{"formula": "Pb₄SnTeS₄", "sg": "#160", "xc": "r2SCAN+rVV10", "formation energy [eV per atom]": -0.6}
{"formula": "Sc₂CoZn (001) surface", "sg": "#123", "xc": "r2SCAN meta-GGA", "surface energy [J/m²]": 1.5}